a-HfO<sub>2</sub>/a-In<sub>2</sub>O<sub>3</sub> stack, O atom (bonded to 1 N at 1.22 Å and 1 In at 2.35 Å with an angle of 102°; bonded to the added N; 4.2 Å into the amorphous In2O3 from the interface) at an O vacancy with 2 N in place of 2 O beside it (charge +6; 1.3 Å into the amorphous In2O3 from the interface) in a stack | hybrid DFT (HSE06) (remark: one small model of the interface; includes a wider rearrangement of the stack; an unsure alignment; atoms move off their sites) | oxygen partial atomic charge (IAO scheme, ground state) -0.26 e
Al2O3 on Al0.25Ga0.75N(0001), O atom (bonded to 2 Al at 1.83 to 1.89 Å and 1 Ga at 1.91 Å; 2.5 Å from the defect's centre; 1.0 Å into the amorphous Al2O3 from the interface at the Ga face (0001) of Al0.25Ga0.75N) at an O vacancy (charge 0; 3.0 Å into the amorphous Al2O3 from the interface at the Ga face (0001) of Al0.25Ga0.75N) in a stack | hybrid DFT (HSE06) (remark: one small model of the interface; the glass has partly ordered) | oxygen partial atomic charge (IAO scheme, ground state) -0.85 e
SiO<sub>2</sub> on polar-face GaN, O atom (bonded to 1 Si at 1.59 Å and 1 Ga at 1.79 Å with an angle of 121°; 3.0 Å from the defect's centre; 1.3 Å into the amorphous SiO2 from the interface at the N face (000-1) of GaN) at an N dangling bond (backed by three Ga) with O in place of the N (charge 0; 1.0 Å into the GaN from the interface at the N face (000-1) of GaN) in a stack | hybrid DFT (HSE06) (remark: one small model of the interface) | oxygen partial atomic charge (IAO scheme, ground state) -0.86 e
a-HfO<sub>2</sub>/a-InGaZn<sub>4</sub>O<sub>7</sub> stack, O atom (bonded to 2 Zn at 1.92 to 1.97 Å and 2 In at 2.13 to 2.35 Å; 5.0 Å from the defect's centre; 2.9 Å into the amorphous InGaZn4O7 from the interface) at an O vacancy (charge 0; 0.6 Å into the amorphous InGaZn4O7 from the interface) in a stack | hybrid DFT (HSE06) (remark: one small model of the interface) | oxygen partial atomic charge (IAO scheme, ground state) -1.11 e
a-HfO<sub>2</sub>/a-SiO<sub>2</sub> stack, O atom (bonded to 1 Si at 1.64 Å and 2 Hf at 2.30 to 2.31 Å; 3.3 Å from the defect's centre; 0.9 Å into the amorphous HfO2 from the interface) at interstitial H (charge +1; 0.9 Å into the amorphous SiO2 from the interface) in a stack | hybrid DFT (HSE06) (remark: one small model of the interface) | oxygen partial atomic charge (IAO scheme, ground state) -0.89 e
a-HfO<sub>2</sub>/a-InGa<sub>3</sub>Zn<sub>2</sub>O<sub>8</sub> stack, O atom (bonded to 1 Zn at 2.08 Å, 1 Hf at 2.15 Å and 1 In at 2.20 Å; 4.5 Å from the defect's centre; 1.9 Å into the amorphous InGa3Zn2O8 from the interface) at an O vacancy (charge +2; 2.0 Å into the amorphous HfO2 from the interface) in a stack | hybrid DFT (HSE06) (remark: one small model of the interface) | oxygen partial atomic charge (IAO scheme, ground state) -0.92 e
Hf<sub>0.5</sub>Zr<sub>0.5</sub>O<sub>2</sub>/SiO<sub>2</sub>/(001) Si heterostructure, O atom (bonded to 2 Hf at 1.97 to 2.31 Å and 1 Zr at 2.16 Å; 3.5 Å from the defect's centre; 2.3 Å into the amorphous Hf0.5Zr0.5O2 from the SiO2/Hf0.5Zr0.5O2 interface nearest the channel's lower face) at interstitial H (charge -1; 4.4 Å into the amorphous Hf0.5Zr0.5O2 from the SiO2/Hf0.5Zr0.5O2 interface nearest the channel's lower face) in a stack | hybrid DFT (HSE06) (remark: one small model of the interface; includes a wider rearrangement of the stack) | oxygen partial atomic charge (IAO scheme, ground state) -0.77 e
orthorhombic Hf0.5Zr0.5O2(100) on amorphous SiO2, O atom (bonded to 2 Zr at 2.12 to 2.29 Å and 2 Hf at 2.16 to 2.18 Å; 2.5 Å from the defect's centre; 5.2 Å into the orthorhombic Hf0.5Zr0.5O2 from the interface) at an O vacancy (charge 0; 4.5 Å into the orthorhombic Hf0.5Zr0.5O2 from the interface) in a stack | hybrid DFT (HSE06) (remark: one small model of the interface; the alloy is an ordered stand-in) | oxygen partial atomic charge (IAO scheme, ground state) -0.78 e
amorphous SiO2 on amorphous InGaZnO4 (model 2), O atom (bonded to 2 Si at 1.62 to 1.64 Å and 1 In at 2.48 Å; 5.0 Å from the defect's centre; 0.5 Å into the amorphous SiO2 from the interface) at an O vacancy (charge 0; 2.9 Å into the amorphous SiO2 from the interface) in a stack | hybrid DFT (HSE06) (remark: one small model of the interface; includes a wider rearrangement of the stack; atoms move off their sites; the carrier is trapped on other atoms nearby) | oxygen partial atomic charge (IAO scheme, ground state) -0.90 e
(001)Si/SiO<sub>2</sub> structure (model no. 2), O atom (bonded to 2 Si at 1.60 to 1.63 Å with an angle of 137°; 2.6 Å from the defect's centre; 1.5 Å into the amorphous SiO2 from the interface) at interstitial H (charge +1; 0.3 Å into the Si from the interface) in a stack | hybrid DFT (HSE06) (remark: one small model of the interface) | oxygen partial atomic charge (IAO scheme, ground state) -0.90 e
relaxed Si<sub>0.5</sub>Ge<sub>0.5</sub>(001) capped with SiO<sub>2</sub>, O atom (bonded to 2 Si at 1.61 to 1.63 Å with an angle of 136°; 3.3 Å from the defect's centre; 1.4 Å into the amorphous SiO2 from the interface) at a Ge dangling bond (backed by two Si and one Ge) (charge 0; spin moment 1 μB; 0.9 Å into the Si0.5Ge0.5 from the interface) in a stack | hybrid DFT (HSE06) (remark: one small model of the interface; the alloy is an ordered stand-in) | oxygen partial atomic charge (IAO scheme, ground state) -0.91 e
a-ZrO<sub>2</sub>/a-SiO<sub>2</sub> stack, O atom (bonded to 1 Si at 1.63 Å and 2 Zr at 2.20 to 2.26 Å; 4.5 Å from the defect's centre; 0.9 Å into the amorphous ZrO2 from the interface) at an O vacancy (charge 0; 3.1 Å into the amorphous SiO2 from the interface) in a stack | hybrid DFT (HSE06) (remark: one small model of the interface) | oxygen partial atomic charge (IAO scheme, ground state) -0.88 e